With DFT (r2SCAN), we obtain for In2AsSb in P-4m2 a lattice parameter a of 4.480 Å and a c of 6.337 Å. With r²SCAN+D3(BJ), we obtain for Cl substituting for Se (site 1 of 3) in NbMoSe3Te in P3m1 (1 in 12) a lattice parameter a of 3.436 Å, a c of 13.09 Å, a ⟨d$_{NN}$⟩ (dopant site, 3-fold coordination) of 2.524 Å and a ΔV/V (per-atom volumes) of -0.666 %. With DFT (PBE), we obtain for tetragonal AlTaO$_{4}$ in I4$_{1}$md, #109 a lattice parameter a of 6.534 Å and a c of 5.960 Å. With DFT (r2SCAN), we obtain for TaNbRu6 in C2/m a lattice parameter a of 8.713 Å, a unit-cell parameter b of 3.861 Å and a c of 7.723 Å. With DFT (PBE), we obtain for MnBi in P63/mmc a lattice parameter a of 4.314 Å, a c of 5.749 Å, a mass per unit volume of 9.457 g/cm^3, a mean nearest-neighbour distance of 2.875 Å and a minimum atomic pair distance r$_{min}$ of 2.875 Å. Experiment gives it a = 4.27, c = 6.15 Å (NiAs type) and a density of 9.013 g/cm³ (low-temperature phase (LTP), calculated from unit cell). With DFT (PBE), we obtain for rhombohedral VTaC$_{2}$ in R$\bar{3}$m, #166 a lattice parameter a of 3.076 Å, a c of 14.88 Å, a mass per unit volume of 10.46 g/cm^3, a mean nearest-neighbour distance of 2.149 Å and a minimum atomic pair distance r$_{min}$ of 2.132 Å. Calculations on an antimony dopant on a tellurium site in skippenite (Bi$_{2}$Se$_{2}$Te) in R$\bar{3}$m, #166 (sublattice concentration 1/7) with PBE+D3(BJ) yield a lattice parameter a of 4.227 Å, a c of 28.97 Å, a ⟨d$_{NN}$⟩ (dopant site, 6-fold coordination) of 3.164 Å and a ΔV/V (per-atom volumes) of -0.869 %. Calculations on a silicon dopant on a nitrogen site in rock-salt InN (x_Si = 25%) with DFT (r2SCAN) yield a lattice parameter a of 5.281 Å, a ⟨d$_{NN}$⟩ (dopant site, 6-fold coordination) of 2.697 Å and a ΔV/V (per-atom volumes) of 45.12 %. Calculations on CuSe2 in Pa-3 with DFT (PBEsol) yield a lattice parameter a of 6.055 Å. Measurements on it find a = 6.123 Å (pyrite, synthesized under high pressure). With DFT (PBE), we obtain for hexagonal Zr$_{6}$MnTe$_{2}$ in P$\bar{6}$2m, #189 a lattice parameter a of 7.820 Å, a c of 3.637 Å, a mass per unit volume of 7.392 g/cm^3, a mean nearest-neighbour distance of 2.827 Å and a mean separation ⟨d⟩ between manganese and its 6 closest neighbors of 2.616 Å. With DFT (PBEsol), we obtain for a zirconium dopant on a titanium site (site 1 of 2) in rhombohedral Hf$_{2}$Ti$_{3}$N$_{5}$ in R$\bar{3}$m, #166 (x_Zr = 16.7%) a lattice parameter a of 3.096 Å, a c of 37.63 Å, a ⟨d$_{NN}$⟩ (dopant site, 6-fold coordination) of 2.277 Å and a ΔV/V (per-atom volumes) of 2.421 %. Calculations on an iron dopant on a nickel site in orthorhombic PtNiSi$_{2}$ in Pmn2$_{1}$, #31 (x_Fe = 12.5%) with DFT (PBE) yield a lattice parameter a of 3.506 Å, a unit-cell parameter b of 5.379 Å, a c of 5.869 Å, a ⟨d$_{NN}$⟩ (dopant site, 10-fold coordination) of 2.567 Å and a ΔV/V (per-atom volumes) of -0.340 %. With rev-vdW-DF2, we obtain for cubic PdTe$_{2}$ in Pa$\bar{3}$, #205 a lattice parameter a of 6.639 Å. Calculations on monoclinic Cd$_{8}$S$_{5}$Se$_{3}$ in Pm, #6 with DFT-LDA yield a lattice parameter a of 6.768 Å, a unit-cell parameter b of 4.147 Å and a c of 14.38 Å. Calculations on W substituting for Mo (next to 6 Se) in Mo2SSe3 in P3m1 (1 in 8) with PBE+D3(BJ) yield a lattice parameter a of 3.245 Å, a c of 12.56 Å, a ⟨d$_{NN}$⟩ (dopant site, 6-fold coordination) of 2.525 Å and a ΔV/V (per-atom volumes) of 0.089 %. Calculations on Sn substituting for Ti (site 1 of 2) in BaSrTi2O6 in Cm (1 in 6) with DFT (PBEsol) yield a lattice parameter a of 5.615 Å, a unit-cell parameter b of 5.612 Å, a c of 7.977 Å, a ⟨d$_{NN}$⟩ (dopant site, 6-fold coordination) of 2.050 Å and a ΔV/V (per-atom volumes) of 1.980 %.